Calculated properties

compound; symmetry; system; theory; result
B20 PtAl; P2_13; Cr-for-Pt substitution, substituted fraction x = 1/32; r2SCAN+rVV10; "density of states within about 0.4 eV of the Fermi level 0.165 states/eV per atom; spin polarisation near the Fermi level 1.19 %; net spin moment of the cell 4.703 μB; largest spin moment on one atom 3.644 μB"
AlB2-type VB2; P6/mmm; neutral N interstitial, 24-atom cell; r2SCAN meta-GGA; density of states within about 0.4 eV of the Fermi level 0.377 states/eV per atom